First-principles data

[HSE06] CuYTeS (Cm, no. 8): volume = 24 Å³/atom
[r²SCAN+rVV10] ZrMn2S6 (P-3m1): volume = 20 Å³/atom
[PBEsol] RbCs4AuP2 (R-3m) (remark: doubtful): static dielectric constant = 18
[PET-OMat-S (machine-learned potential)] SrLiAs (P6_3/mmc, no. 194): shear modulus (Hill average) = 31.89 GPa, Young's modulus (Hill average) = 75.32 GPa, elastic constant C11 = 90.61 GPa, elastic constant C12 = 17.27 GPa, elastic constant C13 = 21.54 GPa, elastic constant C33 = 58.06 GPa
[HSE06] AgNi7 (Fm-3m, no. 225) (remark: doubtful: the cells may be in different spin or electronic states, so their differences needn't come from the stated change): density of states within about 0.2 eV of the Fermi level = 0.198 states/eV per atom, spin polarisation near the Fermi level = 21.24 %, largest spin moment on one atom = 1.202 μB
[PBEsol] RbKCsRhH6 (P3m1): shear modulus (Hill average) = 6.47 GPa, Young's modulus (Hill average) = 16.26 GPa, elastic constant C11 = 22.62 GPa, elastic constant C12 = 6.19 GPa, elastic constant C13 = 0.55 GPa
[RS-DDH] chalcopyrite CuBSe2 (I-42d): calculated band gap = 2.3 eV
[PET-OMat-S (machine-learned potential)] Al3Ga2PAs4 (R3m, no. 160) (remark: without LO-TO splitting): highest zone-center phonon = 424 cm-1